Computed values

SCl4 (I-43m)
functional: r2SCAN+D4
highest vibration at Γ, without the longitudinal shift: 441 cm⁻¹